Simulation summary

According to PBEsol, for the best-conducting or the mean polarisation, Ca2Pd (P-62m) (wavelength: 633, thickness: 10) has an energy of the lowest-lying plasmon mode for the most conducting or the mean polarization of 8.92 eV. According to r2SCAN, for the best-conducting or the mean polarisation, ThNiSi (P63/mmc) (remark: above a zero of ε1 at 0.34 eV that is too damped to count) has an energy of the lowest-lying plasmon mode for the most conducting or the mean polarization of 15.36 eV. At the PBEsol, for the best-conducting or the mean polarisation level, tetragonal GeP (wavelength: 800, thickness: 10) shows an energy of the lowest-lying plasmon mode for the most conducting or the mean polarization of 18.35 eV and a threshold energy for interband transitions to give ε″ = 1 (most conductive or averaged polarisation) of 1.12 eV. At the r2SCAN, for the best-conducting or the mean polarisation level, Cu6Li19Cl17 (Cmmm) (remark: above a zero of ε1 at 1.50 eV that is too damped to count) shows an energy of the lowest-lying plasmon mode for the most conducting or the mean polarization of 17.35 eV. At the r2SCAN, for the best-conducting or the mean polarisation level, Zn2Ba (P6/mmm) (remark: above a zero of ε1 at 4.95 eV that is too damped to count) shows an energy of the lowest-lying plasmon mode for the most conducting or the mean polarization of 9.48 eV. At the PBEsol, for the best-conducting or the mean polarisation level, Al3ZnCa2 (R-3m) (wavelength: 633, thickness: 10) shows an energy of the lowest-lying plasmon mode for the most conducting or the mean polarization of 12.56 eV. According to r2SCAN+rVV10, for the best-conducting or the mean polarisation, CsCl-type ThTe has an energy of the lowest-lying plasmon mode for the most conducting or the mean polarization of 15.74 eV. According to r2SCAN, for the best-conducting or the mean polarisation, AlNiSi (F-43m) has an energy of the lowest-lying plasmon mode for the most conducting or the mean polarization of 2.00 eV.